First-principles data

HfZrO4 (space group P-1), P on O's site, an ordered alloy, on the 2i site with 1 Hf + 2 Zr + 1 O neighbours at a mean 2.20 Å by r2SCAN with HSE06 band edges (remark: this method missed its lab check on levels) → zero-phonon line energy E_ZPL for capture of a hole by the defect with charge -1 3.16 eV, lattice relaxation energy for hole capture by the -1 charge state 0.97 eV, average phonon energy for hole capture in charge state -1 56 meV, lower bound on the Huang–Rhys factor S for hole capture in charge state -1 17.5, classical nonradiative hole-trapping barrier (defect charge -1 before capture) 1.22 eV, PL band width W(300 K) for hole capture by the -1 state 0.62 eV